First-principles data

a-InGaZnO4 (cooling rate 270 K/ps), O atom (bonded to 1 In and 3 Zn; 3.92 Å from the defect) at an O vacancy (charge 0; the missing O was bonded to 1 In and 3 Zn; nearest metals In at 1.4 Å, Zn at 1.7 Å, Zn at 2.1 Å, Zn at 2.4 Å and Ga at 3.7 Å) by LAK on r2SCAN geometries (remark: such values missed their lab check; a learned potential made the glass) → ¹⁷O quadrupole coupling constant (C_Q) 2.64 MHz